Calculated properties

We ran DFT (LDA) on P42/nmc-phase ZrO2 whose cation sites are 3.12% Sr and whose O sites are 1.56% vacant, the vacancies compensating the dopant (epitaxially strained to the (001) plane of the polar phase at 0% biaxial strain, in its own lowest-energy orientation, single Zr31SrO63 SQS) (remark: the same calculation in r2SCAN+rVV10 missed its lab check; functionals disagree widely) and found that its mean static dielectric constant at fixed strain is 46.5, its static κ normal to the film at fixed strain, in-plane fourfold axis is 59.3, its smallest principal value of εr^S (static) is 21.7, its intermediate principal static dielectric constant (strain-clamped) is 52.5 and its largest principal static dielectric constant at fixed strain is 65.4.
We ran DFT (LDA) on P21/c HfO2 co-doped with 12.5% La and 6.25% Ce on the cation sublattice, charge-compensated by vacancies on 3.12% of O sites (cell and ions relaxed to zero stress, single Hf26La4Ce2O62 SQS cell) and found that its mean static dielectric constant at fixed strain is 19.9, its smallest principal value of εr^S (static) is 17.2, its intermediate principal static dielectric constant (strain-clamped) is 20.9 and its largest principal static dielectric constant at fixed strain is 21.7.
When P42/nmc-phase ZrO2 whose cation sites are 12.5% Ga and whose O sites are 3.12% vacant, the vacancies compensating the dopant (epitaxially strained to the (111) plane of the polar phase at +2% biaxial strain, in its own lowest-energy orientation, single Zr28Ga4O62 SQS) is calculated with DFT (LDA) (remark: the same calculation in r2SCAN+rVV10 missed its lab check; the tetragonal cell is distorted, and is tetragonal only on average), the mean static dielectric constant at fixed strain is 29.1, the static κ normal to the film at fixed strain, fourfold axis about 55° off the film normal is 28.6, the smallest principal value of εr^S (static) is 22.4, the intermediate principal static dielectric constant (strain-clamped) is 31.9 and the largest principal static dielectric constant at fixed strain is 33.0.
When monoclinic (P21/c) ZrO2 with Ge on 6.25% of the cation sites (clamped to the polar phase's (111) plane at -2% biaxial strain, in its own lowest orientation, one quasi-random Zr30Ge2O64 cell) is calculated with DFT-r2SCAN (remark: not checked against measurements; the monoclinic phase is strongly distorted), the mean static dielectric constant at fixed strain is 22.1, the static permittivity normal to the film at fixed strain, with its long axis at about 55° to the film's normal, its twofold axis at about 55° to the film's normal and the normal within its acute angle is 20.2, the one third of the trace of the optical dielectric tensor is 4.81, the smallest principal value of εr^S (static) is 16.4, the intermediate principal static dielectric constant (strain-clamped) is 21.9 and the largest principal static dielectric constant at fixed strain is 27.9.
We ran r2SCAN+rVV10 with PBEsol's Born charges and ε∞ on Be-substituted anatase TiO2 with 1 Be on the Ti sublattice and 1 vacancy on the O sublattice per 12 f.u. (Cm symmetry, lowest in energy of the configurations tested, zero-stress cell, axes as in ideal anatase (a ≤ b), single domain at constant strain and 0 K) (remark: this method missed its lab check) and found that its average static permittivity ⟨εs⟩ is 34.5, its static relative permittivity along the a axis is 44.2, its static relative permittivity along the b axis is 35.8 and its static dielectric constant along c is 23.4.
When HfO2:(In,Nb) in the polar Pca2₁ phase, on 12.5% and 12.5% of cation sites respectively (cell and ions relaxed to zero stress, single Hf24In4Nb4O64 SQS cell) is calculated with r2SCAN+rVV10, the mean static dielectric constant at fixed strain is 22.9, the εa at fixed strain (static, long axis) is 20.4, the strain-clamped static dielectric constant εbb is 24.7 and the static dielectric constant along the polar c axis at fixed strain is 23.7.
When tetragonal (P42/nmc) HfO2 with Gd on 12.5% of the cation sites and Nb on 12.5% of the cation sites (stress-free, one quasi-random Hf24Gd4Nb4O64 cell) is calculated with DFT-PBEsol (remark: the same calculation in r2SCAN+rVV10 missed its lab check; the tetragonal cell is distorted, and is tetragonal only on average), the mean static dielectric constant at fixed strain is 40.7, the smallest principal value of εr^S (static) is 24.0, the intermediate principal static dielectric constant (strain-clamped) is 43.4 and the largest principal static dielectric constant at fixed strain is 54.6.
We ran DFT (LDA) on monoclinic (P21/c) HfO2 with Sc on 6.25% of the cation sites and W on 3.12% of the cation sites (stress-free, one quasi-random Hf29Sc2WO64 cell) and found that its mean static dielectric constant at fixed strain is 18.0, its smallest principal value of εr^S (static) is 14.5, its intermediate principal static dielectric constant (strain-clamped) is 18.7 and its largest principal static dielectric constant at fixed strain is 20.8.